DFT results

According to LAK on r²SCAN geometries, an O atom (bonded to 1 Ga and 2 Zn; 2.74 Å from the defect) at an O vacancy holding one H (charge -1; as H on metal; the missing O was bonded to 1 In and 3 Zn; nearest metals Zn at 1.7 Å, In at 2.0 Å, Zn at 2.3 Å, Zn at 3.1 Å and Zn at 3.2 Å) in amorphous InGaZnO4 of low density (4.75 g/cm³) (remark: such values missed their lab check; a learned potential made the glass; it may ionize in a larger cell; metals trap two of the electrons, and in HSE06 such forms are almost never as stable as charge +1) has a C_Q (e²qQ/h) of ¹⁷O of 5.07 MHz.